First-principles data

compound & space group & functional & calculated band gap E$_{g}$ [eV] \\
\hline
BaCdPF & P4/nmm, #129 & GGA-PBEsol & 1.11 \\